First-principles data

orthorhombic ordered Ba0.75Ca0.25P2F12 [Fmm2] by HSE06+D3 => computed band gap Eg 10.07 eV
Cu2MoO4 [I41/a] by r2SCAN+U => net magnetic moment μ 0.00 Bohr magnetons per atom